amorphous gallium-zinc oxide (1:1 Ga:Zn), O atom (bonded to 2 Ga and 1 Zn; 2.75 Å from the defect) at an O vacancy holding two H (charge 0; as two H on metals; the missing O was bonded to 2 Ga and 1 Zn; nearest metals Ga at 1.8 Å, Ga at 2.1 Å, Zn at 2.1 Å, Ga at 3.5 Å and Zn at 3.7 Å); DFT-r2SCAN (remark: such values missed their lab check; a learned potential made the glass); quadrupole coupling C_Q of ¹⁷O: 4.40 MHz; field-gradient asymmetry η: 0.67
Si, indium substitutional complexed with a tellurium substitutional (In_Si–Te_Si), charge 0, spin 1/2, about C3v symmetry, nucleus: Si with 4 Si at 2.35 to 2.36 Å, 5.75 Å from the atom with the most spin, mean of 3 alike; r2SCAN on HSE06 geometries (remark: the cell is far too small for this state); net spin on the atom (in its Voronoi cell): 0.004 electrons
beta-Ga₂O₃ (C2/m, No. 12), iron substitutional on gallium complexed with a magnesium substitutional on gallium (Fe_Ga–Mg_Ga), charge -1, spin 5/2, on the Ga site with 6 O at a mean 2.00 Å and the Ga site with 6 O at a mean 2.00 Å, about C1 symmetry, nucleus: Fe with 6 O at 1.89 to 2.17 Å, part of the defect and with the most spin; DFT-HSE06; net spin on the atom (in its Voronoi cell): 4.297 electrons; net s spin on the atom (in its PAW sphere): 0.012 electrons; net p spin on the atom (in its PAW sphere): 0.023 electrons; net d spin on the atom (in its PAW sphere): 4.224 electrons
hexagonal La₂O₃ (P3̄m1, No. 164), hafnium substitutional on lanthanum complexed with a hafnium substitutional on lanthanum (Hf_La–Hf_La), charge -1, spin 1/2, about C1 symmetry, nucleus: Hf with 6 O at 2.10 to 2.17 Å, part of the defect, 3.79 Å from the atom with the most spin; DFT-HSE06 (remark: this charge is never the stable one; the cell is far too small for this state; the isotropic part lacks core polarization); isotropic ¹⁷⁷Hf hyperfine coupling a: 14.7 MHz; axial ¹⁷⁷Hf hyperfine coupling b (A∥ = a + 2b): 0.28 MHz